Simulation summary

According to r²SCAN, HfZrN2 (hafnium zirconium nitride) (C2/m, No. 12) (+1% biaxial strain parallel to (001), zero out-of-plane strain) has a DOS near EF (about ±0.4 eV) of 0.309 states/eV per atom, a strain energy per atom of 4.413 meV atom⁻¹ and a mean in-plane normal stress in the tension-positive convention of 6.192 GPa.

At the HSE06 level, Sc2IrNi2Pt (C2/c) (+1.12% shear strain between [001] and [010]) shows a DOS near EF (about ±0.4 eV) of 0.597 states/eV per atom, a strain energy per atom of 0.445 meV atom⁻¹ and a shear stress σs of 0.835 GPa.

At the PBEsol level, Hf3ZrFe4 (I4/mmm) (I4/mmm order with 50% unlike pairs) shows a DOS near EF (about ±0.4 eV) of 0.616 states/eV per atom and a ΔE relative to the P4/mmm configuration of 0.664 meV atom⁻¹.

According to BEEF-vdW, Hg5Cd2Te7 (mercury cadmium telluride) (R-3m, No. 166) has a DOS near EF (about ±0.4 eV) of 0.506 states/eV per atom.

At the rVV10 level, Ti2ZrMoSe8 (titanium zirconium molybdenum selenide) (C2/m, No. 12) (+3% biaxial strain parallel to (100), zero out-of-plane strain) shows a DOS near EF (about ±0.4 eV) of 0.442 states/eV per atom, a spin polarization around the Fermi energy of 36.40 %, a highest spin moment of any atom of 1.475 μ_B, a strain energy per atom of 13.50 meV atom⁻¹ and a mean in-plane normal stress in the tension-positive convention of 3.021 GPa.

According to PBEsol, Zr4HfTaMo2C8 (C2/m, No. 12) (under biaxial strain of +1% in the (001) plane) has a DOS near EF (about ±0.4 eV) of 0.343 states/eV per atom, a strain energy per atom of 3.894 meV atom⁻¹ and a mean in-plane normal stress in the tension-positive convention of 5.413 GPa.

According to optB88-vdW, Tl2PbSe3 (C2/m) has a DOS near EF (about ±0.4 eV) of 0.443 states/eV per atom.

According to r²SCAN+SOC, PtCoNi2Si8 (platinum cobalt nickel silicide) (R-3m, No. 166) (under 6 GPa pressure) has a DOS near EF (about ±0.4 eV) of 0.172 states/eV per atom.

According to r²SCAN, AgAlSe2 (Cm) has a DOS near EF (about ±0.4 eV) of 0.116 states/eV per atom and a ΔE relative to the I-42d configuration of 181.5 meV atom⁻¹.

At the r²SCAN level, Ga (R-3m) (-1.5% biaxial strain in the (0001) plane) shows a DOS near EF (about ±0.4 eV) of 0.205 states/eV per atom and a mean in-plane normal stress in the tension-positive convention of -1.914 GPa.

According to rev-vdW-DF2, Hf3Ti2Se9Te (P3m1) (at 1.5 GPa) has a DOS near EF (about ±0.4 eV) of 0.272 states/eV per atom.

At the HSE06 level, In5GaTe8 (indium gallium telluride) (I-4, No. 82) shows a DOS near EF (about ±0.4 eV) of 0.253 states/eV per atom.